Crystal & Case & Method & Remark & Result \\
\hline
C atom at the [1-210]-axis symmetric tilt grain boundary on the (10-12) plane of hcp Ru & one segregated atom for every 0.69 nm² of boundary & r2SCAN & only its sign was checked against measurements & Rice-Wang change in the work of separation per solute atom (negative if embrittling) (solute at its most stable site on either fracture surface) -1.09 eV; change in the work of separation per area (solute at its most stable site on either fracture surface) -0.25 J/m² \\
H at the coincidence interface of Ir(111) with Ti(0001) & one solute atom per 1.02 nm², matched at 16:13 surface cells, rotated by 13.9°, Ti strained by 2.7% and 2.7% & PBEsol & the same calculation in r2SCAN missed its lab check; an idealized interface, with no sites tried inside the Ti; the interface's composition is only metastable; a lower structure may exist; the conductor would break within itself first & Rice-Wang change in the work of separation per solute atom (negative if embrittling) (solute on the Ir fracture surface) 0.29 eV \\
S on the Si site at the Si-terminated CoSi$_{2}$(111)/Si-terminated 3C-SiC(111) coincidence interface & one impurity atom per 1.10 nm², near-coincidence match of 9:13 surface cells, in-plane rotation 13.9°, misfit accommodated by straining SiC 1.5% and 1.5% & r2SCAN & this method missed its lab check; an idealized interface, with no sites tried inside the SiC; includes a transfer of charge that parted faces wouldn't have & Rice-Wang change in the work of separation per solute atom (negative if embrittling) (solute on the SiC fracture surface) -0.49 eV; change in the work of separation per area (solute on the SiC fracture surface) -0.07 J/m² \\
Sn→Al substitution (Sn in place of Al) at the Σ3 (112)[1-10] symmetric tilt GB in CsCl-structure NiAl & one segregated atom for every 0.80 nm² of boundary & RPBE & not checked against measurements & Rice-Wang change in the work of separation per solute atom (negative if embrittling) (solute at its most stable site on either fracture surface) -1.65 eV \\
C at the Mo(110)/TaN(0001) coincidence interface with N-terminated WC-type TaN & one impurity atom per 1.05 nm², near-coincidence match of 15:14 surface cells, in-plane rotation 0.4°, misfit accommodated by straining TaN 1.4% and -0.7% & RPBE & the same calculation in r2SCAN missed its lab check; an idealized interface, with no sites tried inside the TaN; the fracture surfaces are metastable & Rice-Wang change in the work of separation per solute atom (negative if embrittling) (solute on the Mo fracture surface) 0.06 eV \\
Cu at the Ru(0001)/Ti(0001) coincidence interface & area per solute 1.01 nm², surface cell ratio 16:13, relative rotation 13.9°, residual Ti strain 2.2% / 2.2% & PBEsol & the same calculation in r2SCAN missed its lab check; an idealized interface, with no sites tried inside the Ti; the conductor would break within itself first & Rice-Wang change in the work of separation per solute atom (negative if embrittling) (solute on the Ru fracture surface) -0.30 eV \\
S substituting for Al at the coincidence interface of Al3Sc(111) with N-terminated WC-type TaN(0001) & one solute atom per 0.87 nm², matched at 1:4 surface cells, rotated by 0°, TaN strained by -1.6% and -1.6% & PBEsol & the same calculation in r2SCAN missed its lab check; an idealized interface, with no sites tried inside the TaN; the fracture surfaces are metastable; the conductor would break within itself first & Rice-Wang change in the work of separation per solute atom (negative if embrittling) (solute on the Al3Sc fracture surface) -1.24 eV \\
bcc Mo symmetric tilt Σ9 (221)/[1-10] GB with Zr solute & one segregated atom for every 0.89 nm² of boundary & r2SCAN & only its sign was checked against measurements & Rice-Wang change in the work of separation per solute atom (negative if embrittling) (solute at its most stable site on either fracture surface) 0.23 eV; change in the work of separation per area (solute at its most stable site on either fracture surface) 0.04 J/m² \\
Cl→Rh substitution (Cl in place of Rh) at the Σ3 (112)[1-10] symmetric tilt GB in CsCl-structure RhAl & one segregated atom for every 0.87 nm² of boundary & r2SCAN & not checked against measurements & Rice-Wang change in the work of separation per solute atom (negative if embrittling) (solute at its most stable site on either fracture surface) -4.81 eV; change in the work of separation per area (solute at its most stable site on either fracture surface) -0.89 J/m²; free-surface segregation energy from a substitutional site in bulk RhAl (negative if bound) (solute at its most stable site on either fracture surface) -6.49 eV \\
Mg on the Al site at the (112)[1-10] symmetric tilt grain boundary in θ-CuAl$_{2}$ & one segregated atom for every 0.83 nm² of boundary & r2SCAN & not checked against measurements; the fracture surfaces are metastable & Rice-Wang change in the work of separation per solute atom (negative if embrittling) (solute at its most stable site on either fracture surface) -0.15 eV; change in the work of separation per area (solute at its most stable site on either fracture surface) -0.03 J/m²; free-surface segregation energy from a substitutional site in bulk CuAl2 (negative if bound) (solute at its most stable site on either fracture surface) -0.53 eV \\
ruthenium at the coincidence-lattice interface of rhodium (111) with the (0001) face of β-phase Si$_{3}$N$_{4}$ & one impurity atom per 1.56 nm², near-coincidence match of 25:3 surface cells, in-plane rotation 30°, misfit accommodated by straining Si$_{3}$N$_{4}$ 2% and 2% & PBEsol & the same calculation in r2SCAN missed its lab check; an idealized interface, with no sites tried inside the Si3N4; includes a transfer of charge that parted faces wouldn't have & Rice-Wang change in the work of separation per solute atom (negative if embrittling) (solute on the Si3N4 fracture surface) 2.69 eV \\
Zr at the Σ3 (111)[1-10] symmetric tilt grain boundary in fcc Cu & one solute atom per 0.66 nm² & PBEsol & only its sign in r2SCAN was checked against measurements & Rice-Wang change in the work of separation per solute atom (negative if embrittling) (solute at its most stable site on either fracture surface) -0.37 eV \\
S substituting for Sc at the coincidence interface of Al3Sc(111) with Si-terminated 3C-SiC(111) & one impurity atom per 1.16 nm², near-coincidence match of 4:13 surface cells, in-plane rotation 13.9°, misfit accommodated by straining SiC 4.1% and 4.1% & r2SCAN & this method missed its lab check; an idealized interface, with no sites tried inside the SiC; the conductor would break within itself first & Rice-Wang change in the work of separation per solute atom (negative if embrittling) (solute on the Al3Sc fracture surface) 0.27 eV; change in the work of separation per area (solute on the Al3Sc fracture surface) 0.04 J/m² \\
S substituting for Co at the coincidence interface of B20 CoSi(001) with Ru(0001) & one solute atom per 0.96 nm², matched at 5:15 surface cells, rotated by 11.6°, Ru strained by 2.5% and -1.4% & RPBE & the same calculation in r2SCAN missed its lab check; an idealized interface, with no sites tried inside the Ru; the interface was relaxed in a higher electronic state; the host has moments that may be an artifact; the conductor would break within itself first & Rice-Wang change in the work of separation per solute atom (negative if embrittling) (solute on the Ru fracture surface) -3.15 eV \\
interstitial O at the coincidence interface of Al3Sc(111) with Ti(0001) & one solute atom per 0.87 nm², matched at 1:4 surface cells, rotated by 0°, Ti strained by -1.6% and -1.6% & RPBE & the same calculation in r2SCAN missed its lab check; an idealized interface, with no sites tried inside the Ti; the conductor would break within itself first & Rice-Wang change in the work of separation per solute atom (negative if embrittling) (solute on the Ti fracture surface) -1.53 eV \\
Si-terminated CoSi$_{2}$(111)/Ru(0001) coincidence interface containing interstitial C & area per solute 0.86 nm², surface cell ratio 7:13, relative rotation 5.2°, residual Ru strain 2% / 2% & RPBE & the same calculation in r2SCAN missed its lab check; an idealized interface, with no sites tried inside the Ru; the conductor would break within itself first & Rice-Wang change in the work of separation per solute atom (negative if embrittling) (solute on the Ru fracture surface) -0.55 eV \\
Ti substituting for Co at the coincidence interface of Si-terminated CoSi2(111) with Ta-terminated WC-type TaN(0001) & one impurity atom per 0.86 nm², near-coincidence match of 7:12 surface cells, in-plane rotation 10.9°, misfit accommodated by straining TaN -2.2% and -2.2% & r2SCAN & this method missed its lab check; an idealized interface, with no sites tried inside the TaN; the conductor would break within itself first & Rice-Wang change in the work of separation per solute atom (negative if embrittling) (solute on the CoSi2 fracture surface) 0.36 eV; change in the work of separation per area (solute on the CoSi2 fracture surface) 0.07 J/m² \\
nickel at the Σ5 (210)[001] symmetric tilt grain boundary in fcc silver & one segregated atom for every 0.75 nm² of boundary & r2SCAN & only its sign was checked against measurements & Rice-Wang change in the work of separation per solute atom (negative if embrittling) (solute at its most stable site on either fracture surface) 0.20 eV; change in the work of separation per area (solute at its most stable site on either fracture surface) 0.04 J/m² \\
S substituting for W at the coincidence interface of tetragonal WSi$_{2}$(110) with Ti-terminated TiN(111) & one impurity atom per 0.71 nm², near-coincidence match of 4:9 surface cells, in-plane rotation 0.2°, misfit accommodated by straining TiN 1.2% and 0.4% & r2SCAN & this method missed its lab check; an idealized interface, with no sites tried inside the TiN; the conductor would break within itself first & Rice-Wang change in the work of separation per solute atom (negative if embrittling) (solute on the WSi2 fracture surface) -3.22 eV; change in the work of separation per area (solute on the WSi2 fracture surface) -0.73 J/m² \\
Mn at the coincidence interface of Mo(001) with TiN(001) & one solute atom per 0.79 nm², matched at 8:9 surface cells, rotated by 45°, TiN strained by -0.7% and -0.7% & PBEsol & the same calculation in r2SCAN missed its lab check; an idealized interface, with no sites tried inside the TiN & Rice-Wang change in the work of separation per solute atom (negative if embrittling) (solute on the Mo fracture surface) 0.72 eV \\
Ta segregant at the Ti-terminated Ir(111)/TiN(111) coincidence interface & one impurity atom per 1.02 nm², near-coincidence match of 16:13 surface cells, in-plane rotation 13.9°, misfit accommodated by straining TiN 0.8% and 0.8% & PBEsol & the same calculation in r2SCAN missed its lab check; an idealized interface, with no sites tried inside the TiN; the conductor would break within itself first & Rice-Wang change in the work of separation per solute atom (negative if embrittling) (solute on the TiN fracture surface) 4.48 eV \\
MnP-type NiSi with Cl substituted on Ni sites at the (111) twin boundary & one segregated atom for every 1.14 nm² of boundary & r2SCAN & not checked against measurements; the cut leaves faces that lie above the crystal's plain ones & Rice-Wang change in the work of separation per solute atom (negative if embrittling) (solute at its most stable site on either fracture surface) -5.21 eV; change in the work of separation per area (solute at its most stable site on either fracture surface) -0.73 J/m²; free-surface segregation energy from a substitutional site in bulk NiSi (negative if bound) (solute at its most stable site on either fracture surface) -7.02 eV \\
P substituting for Si at the (211) twin boundary in C11b WSi2 & one solute atom per 0.85 nm² & PBEsol & not checked against measurements & Rice-Wang change in the work of separation per solute atom (negative if embrittling) (solute at its most stable site on either fracture surface) -0.68 eV \\
Si at the Σ3 (112)[1-10] symmetric tilt grain boundary in fcc Al & one solute atom per 0.78 nm² & RPBE & only its sign in r2SCAN was checked against measurements & Rice-Wang change in the work of separation per solute atom (negative if embrittling) (solute at its most stable site on either fracture surface) -0.18 eV \\
interstitial O segregated to the RuAl(110)/3C-SiC(111) interface with Si termination of the SiC & one impurity atom per 1.64 nm², near-coincidence match of 13:20 surface cells, in-plane rotation 16.1°, misfit accommodated by straining SiC 0.8% and -1.3% & RPBE & the same calculation in r2SCAN missed its lab check; an idealized interface, with no sites tried inside the SiC; includes a transfer of charge that parted faces wouldn't have & Rice-Wang change in the work of separation per solute atom (negative if embrittling) (solute on the SiC fracture surface) -0.84 eV \\
Zn at the Σ5 (001) twist grain boundary in fcc Rh & one solute atom per 0.72 nm² & r2SCAN & only its sign was checked against measurements & Rice-Wang change in the work of separation per solute atom (negative if embrittling) (solute at its most stable site on either fracture surface) -0.38 eV; change in the work of separation per area (solute at its most stable site on either fracture surface) -0.08 J/m² \\
Co at the coincidence-type interphase boundary between (111)-oriented Cu and (0001)-oriented, Ta-terminated trigonal Ta$_{2}$N & one impurity atom per 0.72 nm², near-coincidence match of 13:9 surface cells, in-plane rotation 13.9°, misfit accommodated by straining Ta$_{2}$N -1.2% and -1.2% & RPBE & the same calculation in r2SCAN missed its lab check; an idealized interface, with no sites tried inside the Ta2N; the conductor would break within itself first & Rice-Wang change in the work of separation per solute atom (negative if embrittling) (solute on the Ta2N fracture surface) -0.08 eV \\
B at the coincidence interface between Ru(0001) and bcc Ta(110) & area per solute 0.76 nm², surface cell ratio 6:5, relative rotation 19.5°, residual Ta strain 0.2% / -1.8% & RPBE & the same calculation in r2SCAN missed its lab check; an idealized interface, with no sites tried inside the Ta; the conductor would break within itself first & Rice-Wang change in the work of separation per solute atom (negative if embrittling) (solute on the Ta fracture surface) 0.04 eV \\
S substituting for Ru at the Σ9 (221)[1-10] symmetric tilt grain boundary in CsCl-type RuAl & one solute atom per 0.80 nm² & r2SCAN & not checked against measurements & Rice-Wang change in the work of separation per solute atom (negative if embrittling) (solute at its most stable site on either fracture surface) -2.51 eV; change in the work of separation per area (solute at its most stable site on either fracture surface) -0.50 J/m²; free-surface segregation energy from a substitutional site in bulk RuAl (negative if bound) (solute at its most stable site on either fracture surface) -4.42 eV \\
interstitial B at the coincidence interface of Si-terminated CoSi2(111) with Ti(0001) & one solute atom per 0.86 nm², matched at 7:12 surface cells, rotated by 10.9°, Ti strained by -2.2% and -2.2% & PBEsol & the same calculation in r2SCAN missed its lab check; an idealized interface, with no sites tried inside the Ti; the partner has distorted; the fracture surfaces are metastable; the interface was relaxed in a higher electronic state; the conductor would break within itself first & Rice-Wang change in the work of separation per solute atom (negative if embrittling) (solute on the CoSi2 fracture surface) 1.52 eV \\
C at the Mo(110)/Ti(0001) coincidence interface & area per solute 1.05 nm², surface cell ratio 15:14, relative rotation 0.4°, residual Ti strain 1.4% / -0.6% & RPBE & the same calculation in r2SCAN missed its lab check; an idealized interface, with no sites tried inside the Ti; the partner has distorted; the host has moments that may be an artifact & Rice-Wang change in the work of separation per solute atom (negative if embrittling) (solute on the Mo fracture surface) 0.99 eV \\
Ti at the coincidence interface of Ru(0001) with Ti-terminated TiN(111) & one impurity atom per 1.01 nm², near-coincidence match of 16:13 surface cells, in-plane rotation 13.9°, misfit accommodated by straining TiN 0.3% and 0.3% & RPBE & the same calculation in r2SCAN missed its lab check; an idealized interface, with no sites tried inside the TiN; the conductor would break within itself first & Rice-Wang change in the work of separation per solute atom (negative if embrittling) (solute on the Ru fracture surface) -0.35 eV \\